| Compound | Symmetry | Case | Method | Remark | Result |
|---|---|---|---|---|---|
| Al₃Ca₃Ge₂Pd(101̄0) surface | P6̄2m | d_slab = 18.0 Å | WC | - | density of states within about 0.2 eV of the Fermi energy 0.510 states/eV per atom |
| TiTa5W6 | Immm | (001) surface, 6.8 Å film | r2SCAN | - | density of states within about 0.2 eV of the Fermi energy 0.969 states/eV per atom |
| IrSrTa | P4/nmm | - | vdW-DF2 | - | density of states within about 0.2 eV of the Fermi energy 0.726 states/eV per atom |
| Co5Cu2 | R-3m | (11-20) surface, 4.9 Å film | LDA | - | density of states within about 0.2 eV of the Fermi energy 1.009 states/eV per atom; spin polarisation near the Fermi level -65.41 %; highest spin magnetic moment among all atomic sites 1.790 Bohr magnetons |
| Ga₃Ti₂(110) surface | P4/m | d_slab = 17.6 Å | r2SCAN | - | density of states within about 0.2 eV of the Fermi energy 0.622 states/eV per atom |
| BaGaIrSr | R3m | - | HSEsol+SOC | - | density of states within about 0.2 eV of the Fermi energy 0.605 states/eV per atom; average Fermi velocity 3.243 10⁵ m/s |
| TaPt8 | I4/mmm | (110) surface, 11.8 Å film | WC | - | density of states within about 0.2 eV of the Fermi energy 0.994 states/eV per atom |
| AuBa₂Se(100) surface | Cmcm | d_slab = 11.3 Å | r2SCAN+D3(BJ)+SOC | doubtful | density of states within about 0.2 eV of the Fermi energy 0.534 states/eV per atom |